extra O atom at an interstitial site near the amorphous Al2O3/amorphous InGa3Zn2O8 interface, on the a-Al2O3 side, 2.9 Å from interface 2, bonds: 2 O at charge +2, 3 Al at charge -2; HSE06 (remark: one site in one model; this method missed its lab check); transition level above valence band of amorphous InGa3Zn2O8 (+1/0): 1.60 eV; transition level below conduction band of amorphous InGa3Zn2O8 (+1/0): 1.26 eV; transition level above valence band of amorphous Al2O3 (+1/0): 1.28 eV; transition level below conduction band of amorphous Al2O3 (+1/0): 4.16 eV
near-interface oxygen vacancy in a-HfO2/a-InGa3Zn2O8, a-InGa3Zn2O8 side, 0.7 Å from interface 1, local coordination 1 Ga + 1 Hf + 1 Zn; TASK (remark: one site in one model; the glass itself may hold the carrier; a nearby site is lower; a lower state of another sort isn't counted; not converged with the cell's size; a lower structure may be missing; the same calculation in HSE06 missed its lab check); transition level above valence band of amorphous InGa3Zn2O8 (+2/0): 2.46 eV